Simulation summary

| Formula | Space group | Case | Theory | Change in relaxation volume upon pair formation [Å³] | Greatest distance moved by a host atom [Å] | q_Bader(Ti) [e] | Minimum Ti-Cu distance [Å] | Offset Δr(Ti) from the lattice site [Å] | q_Bader(H) [e] |
|---|---|---|---|---|---|---|---|---|---|
| Cu | Fm-3m | Ti_Cu + H_i defect complex, 1.96 Å pair in a 108-site cell, 4 host atoms common to both first shells, H–Cu coordination number 5 | r2SCAN | 0.2 | 0.09 | 1.39 | 2.54 | 0.06 | -0.36 |